At the HSE06 level, Au3TaSe2S2 (Cmm2) shows a ρ of 7.519 g/cc, a mean nearest-neighbour (NN) spacing of 2.433 Å, an a of 8.364 Å, a unit-cell parameter b of 8.699 Å, a length of lattice vector c of 6.034 Å and a mean separation ⟨d⟩ between selenium and its 4 closest neighbors of 2.576 Å.
According to LDA, a nanosheet of TiGeTe4 (Cmc2_1) (2-layer) has a calculated bandgap of 0.3 eV.
At the PBEsol level, the neutral point defect Pd_In in Ba2Pd3In (R-3m) (24-atom cell, chemical potentials of the pure elements) shows a formation energy E_f of -0.5 eV.
At the r2SCAN level, the neutral point defect V_Np in NpPd3 (Pm-3m) (32-atom supercell) shows a density of states N(E) averaged over approximately EF ± 0.4 eV of 0.478 states/eV per atom, a spin polarization P close to the Fermi level of 3.32 %, a net spin magnetization integrated over the cell of 4.669 μB and a largest atomic spin magnetic moment of 3.361 μB.